## ZnCdMg$_2$Se$_4$ (space group I-42m), electron transport
r2SCAN with spin–orbit coupling results
600 K Seebeck coefficient when doped to 1e+18 carriers per cubic centimeter: -361 uV/K
600 K Seebeck coefficient when doped to 1e+19 carriers per cubic centimeter: -176 uV/K
600 K Seebeck coefficient when doped to 1e+20 carriers per cubic centimeter: -55 uV/K

## Ba4AgAuO6 (space group Cmcm), electrons
r2SCAN with spin–orbit coupling results
600 K Seebeck coefficient when doped to 1e+18 carriers per cubic centimeter: -716 uV/K
600 K Seebeck coefficient when doped to 1e+19 carriers per cubic centimeter: -518 uV/K
600 K Seebeck coefficient when doped to 1e+20 carriers per cubic centimeter: -321 uV/K
600 K Seebeck coefficient when doped to 1e+21 carriers per cubic centimeter: -130 uV/K

## CdHgO$_2$ (space group R-3m), holes
HSE06 with spin–orbit coupling results
600 K Seebeck coefficient when doped to 1e+18 carriers per cubic centimeter: 802 uV/K
600 K Seebeck coefficient when doped to 1e+19 carriers per cubic centimeter: 604 uV/K
600 K Seebeck coefficient when doped to 1e+20 carriers per cubic centimeter: 405 uV/K
600 K Seebeck coefficient when doped to 1e+21 carriers per cubic centimeter: 210 uV/K

## cubic GeTe (space group Fm-3m), holes
HSE06 with spin–orbit coupling results
600 K Seebeck coefficient when doped to 1e+18 carriers per cubic centimeter: 276 uV/K
600 K Seebeck coefficient when doped to 1e+19 carriers per cubic centimeter: 338 uV/K
600 K Seebeck coefficient when doped to 1e+20 carriers per cubic centimeter: 201 uV/K
600 K Seebeck coefficient when doped to 1e+21 carriers per cubic centimeter: 80 uV/K